DFT results

* Sc3C2O in P-3m1, #164, spin-orbit: if heavy: linear response in r2SCAN electron-phonon coupling λ 0.30
* CaY7N8 in Fm-3m, #225, spin-orbit: if heavy: linear response in r2SCAN electron-phonon coupling λ 0.19
* Mo3Tc2Si3 in Fmmm, #69: linear response in r2SCAN electron-phonon coupling λ 0.84